{"formula": "Hf2TiInC", "sg": "P4/mmm", "xc": "r2SCAN", "remark": "metallic, and in good metals electrons carry most of the heat", "Pugh's ratio B/G": 1.75, "longitudinal speed of sound [km/s]": 5.08, "shear wave velocity [km/s]": 2.89, "average elastic wave velocity v_m [km/s]": 3.21, "Debye temperature T_D [K]": 370, "lower limit of lattice thermal conductivity [W/(m K)]": 0.90}
{"formula": "Sc4PtAu3", "sg": "Pmmm", "xc": "r2SCAN", "absorption cross section per unit volume of a small sphere in water from 400 to 700 nm [μm²/μm³]": 28, "absorption cross section per unit volume of a small sphere in water from 700 to 1350 nm [μm²/μm³]": 7.5}
{"formula": "Fe2Pd9Sb", "sg": "P4/mmm", "xc": "r2SCAN", "maximum spin moment within an atomic sphere [Bohr magnetons]": 3.62}
{"formula": "Ca4Au3Ga", "sg": "Pmm2", "xc": "r2SCAN", "ω_p [eV]": 3.53, "rms band velocity at the Fermi level [×10⁵ m/s]": 4.28, "ρλ [×10⁻¹⁶ Ω m²]": 19.2, "ω_p,min [eV]": 2.77, "highest plasma frequency ω_p in any direction [eV]": 4.20, "product of resistivity and electron mean free path along the most favourable axis [×10⁻¹⁶ Ω m²]": 15.2}